Calculated properties

With HSE06 fit to orders, Monte Carlo, we obtain for Fe4MnCaO8 in F-43m (transition: Curie) a Curie temperature from HSE06 energy mapping of 256 K.